With r²SCAN+U, we obtain for Co4Mn11O24 (Cm) a heat of formation of -1.81 eV/atom.
With r2SCAN, we obtain for Ir16Mn10P3 (#123) (remark: the magnetic order is undecided) a max. atomic moment of 3.49 μB, a J_s of 0.00 T, an unsigned degree of spin polarisation at E_F of 0.0 % and a FM stabilisation energy against the most favourable competing order of -321 meV per magnetic atom.
With r2SCAN, we obtain for AgRbF4 (#12) an average volume per atom of 19.0 A^3/atom.
With r²SCAN+rVV10, we obtain for BiTeI (bismuth tellurium iodide) (#131) an average volume per atom of 39.1 A^3/atom.
With r2SCAN, we obtain for Ca3MgB16O28 (Pm) a density of 3.29 g cm⁻³ and an E_coh per atom of 6.63 eV/atom.
With r2SCAN, we obtain for PuLaOF5 (#187) a density of 8.05 g cm⁻³ and an E_coh per atom of 5.86 eV/atom.
Calculations on SrRhF7 (C2/m) with r2SCAN yield an average volume per atom of 15.4 A^3/atom.
With r2SCAN, we obtain for Mg2Li6Na5 (#191) an average volume per atom of 27.6 A^3/atom.